Calculated properties

r2SCAN+rVV10 gives MoNb4Se9S [No. 160] a shear modulus of elasticity of 27.6 GPa, a Young's modulus E of 69.3 GPa, a transverse contraction ratio of 0.25, a ρ of 6.16 g/cc, a hydrostatic bulk modulus of 36.6 GPa and an A_U of 3.8. DFT (r2SCAN) gives IrBi2SrO6 [No. 14] a number of electrons in occupied 6s states per Bi atom of 1.7, a VBM-referenced center of mass of the occupied Bi 6s partial DOS of -9.80 eV, a number of electrons in occupied 6p states per Bi atom of 1.5, a VBM-referenced center of mass of the occupied Bi 6p partial DOS of -4.53 eV, a number of electrons in occupied 5d states per Ir atom of 6.7 and a VBM-referenced center of mass of the occupied Ir 5d partial DOS of -3.42 eV. r2SCAN+rVV10 predicts that Bi4As3 [No. 166] has a partial DOS of Bi 6s states at E_F per eV and Bi atom of 0.026, a partial DOS of Bi 6p states at E_F per eV and Bi atom of 0.59, a partial DOS of As 4s states at E_F per eV and As atom of 0.077 and a partial DOS of As 4p states at E_F per eV and As atom of 0.19. DFT (r2SCAN) gives CuPt2Mg4 [No. 166] an interband contribution to ε_2 at 3 eV of 7.8 and an interband contribution to ε_2 at 5 eV of 3.9. DFT (r2SCAN) gives Ga3Pd2Sc2 [No. 12] a calculated bandgap of 0.0 eV. r2SCAN+rVV10 predicts that BiInSr2N [No. 123] has a formation energy from the elements of -0.8 eV atom⁻¹. DFT (r2SCAN) gives PdAgTe2 [No. 51] a first-neighbor distance r(Pd–Te) of 2.77 angstrom and an Ag–Ag nearest-neighbor distance of 2.90 angstrom. DFT (r2SCAN) gives Ni6Y2Ge3 [No. 189] a number of electrons in occupied 4d states per Y atom of 2.2, an Y 4d-band center vs. E_F (occupied states) of -2.85 eV, a number of electrons in occupied 3d states per Ni atom of 8.9, a Ni 3d-band center vs. E_F (occupied states) of -1.88 eV, a number of electrons in occupied 4s states per Ge atom of 1.4 and a Ge 4s-band center vs. E_F (occupied states) of -9.42 eV.